First-principles data

## hydroxylated (101) surface of α-cristobalite SiO2, 4.9 OH nm⁻², all single silanols, reaction O-H* + Ni(EtCp)2 → O-Ni(EtCp)* + EtCpH (first ligand exchange), slab model with a 1.63 nm² lateral cell
transition-state theory on r2SCAN+rVV10 results
remark: this method missed its lab check on barriers; a higher saddle may lie on the way; the products lie above the transition state
lg(k/s⁻¹), adsorbed state → TS, at 100 °C: 1.7
lg(k/s⁻¹), adsorbed state → TS, at 200 °C: 3.9
lg(k/s⁻¹), adsorbed state → TS, at 300 °C: 5.4
lg(k/s⁻¹), adsorbed state → TS, at 400 °C: 6.4